Computed values

compound & space group & system & theory & remark & result \\
\hline
SrCu3O4 & No. 65 & Cu-site In (site 1 of 2), 1 in every 12 substituted & SevenNet-l3i5 (machine-learned potential) & - & substitution energy -0.75 eV \\
AgAl5 & No. 164 & Al-site Pb (site 1 of 3), 1 in every 20 substituted & r²SCAN & - & near-Fermi-level density of states (DOS, window half-width ≈ 0.4 eV) 0.364 states/eV per atom \\
Cd4AsSe2I & No. 121 & - & DSH & - & computed largest spacing between adjacent energy levels near the Fermi level 1.554 eV; computed electronic gap between occupied and empty levels 1.554 eV \\
MgV2Rh3 & No. 123 & - & optB88-vdW & - & near-Fermi-level density of states (DOS, window half-width ≈ 0.2 eV) 1.146 states/eV per atom \\
HfSeTe (001) & No. 216 & 10.9 Å thick & LDA & doubtful: it includes the strain energy of another functional's geometry & surface energy σ 0.53 J/m^2 \\
Y2Sc2GaN5 & No. 160 & neutral interstitial N, 30-atom supercell, referenced to the pure elements & GGA-PBEsol & - & energy of formation 2.02 eV \\
In3Ga2AlN6 & No. 3 & - & HSE & - & computed largest spacing between adjacent energy levels near the Fermi level 1.857 eV; computed electronic gap between occupied and empty levels 1.857 eV \\
Sr4SbBr5 & No. 12 & - & HSE & - & shortest interatomic contact 3.061 Å \\
HfZr2Ir2Cu & No. 12 & - & r²SCAN & doubtful: the cell and its end members may not have kept one structure & mixing enthalpy with respect to Cmmm Zr3Ir2Cu and Cmmm Hf3Ir2Cu -2.304 meV atom⁻¹ \\
FrKI2 & No. 166 & - & r2SCAN+SOC & doubtful: it includes the strain energy of another functional's geometry & heat of formation -1.80 eV per atom \\
Pd5SnGe & P4/mmm & neutral Pd vacancy (12-fold site), 28-atom cell, from the pure elements & r²SCAN & - & energy of formation 1.17 eV \\
L12 CrNi3 & No. 221 & - & MS0 & - & near-Fermi-level density of states (DOS, window half-width ≈ 0.4 eV) 0.979 states/eV per atom; electron spin polarization in an energy window around EF 27.87 %; highest spin moment of any atom 2.499 μB \\
MgCoZn12 & C2/m & (110) surface, 11.7 Å film & HISS & - & computed energy gap 0.00 eV \\
VGeO4 & No. 109 & - & HSE & - & hole effective mass (harmonic mean over directions) 1.424 m0; highest spin moment of any atom 0.871 μB \\
AgCuNiSn (010) & No. 40 & 13.4 Å thick & r2SCAN+rVV10 & - & surface energy σ 1.14 J/m^2 \\
ordered MgBr0.5I1.5 & No. 6 & atomically thin sheet, 1-layer slab & rVV10 & - & hole effective mass (harmonic mean over directions) 0.489 m0 \\